G-phase Zr$_{6}$Co$_{16}$Ge$_{7}$ by DFT-r2SCAN => mean on-site force constant Φ$_{ii}$ of Zr 148 N/m, mean on-site force constant Φ$_{ii}$ of Co 176 N/m, mean on-site force constant Φ$_{ii}$ of Ge 196 N/m
monoclinic BaAsS$_{3}$ [P2$_{1}$/c, No. 14] by r²SCAN and r²SCAN+rVV10 => high-frequency dielectric constant 4.95, ionic dielectric constant ε$_{ion}$ 3.86, index of refraction (n) 2.23, birefringence 0.046, optical reflectivity at photon energies below E$_{g}$ 0.144, electronic polarizability 18.4 Å³ per formula unit